C$_{2}$H$_{5}$ adsorbed on the Co/Si termination of CoSi(100) was studied in rev-vdW-DF2 (remark: this method missed its lab check), where its ΔE$_{form}$ (ref. CH$_{4}$(g) and H$_{2}$(g)) equals 0.75 eV.

Within r²SCAN, a freestanding 0.69-nm-thick (100)-oriented thin film of NbAs (I4$_{1}$md, No. 109) (4 monolayers, 300 K, transport along [001]) (remark: not checked against measurements; a slightly lower magnetic state may exist) is found to have a ballistic conductance per unit width for a Fermi level shift of -0.2 eV of 1.04 G₀/nm, a ballistic conductance per unit width for a Fermi level shift of -0.1 eV of 1.28 G₀/nm, a ballistic conductance per unit width for a Fermi level shift of +0.1 eV of 2.01 G₀/nm and a ballistic conductance per unit width for a Fermi level shift of +0.2 eV of 2.18 G₀/nm.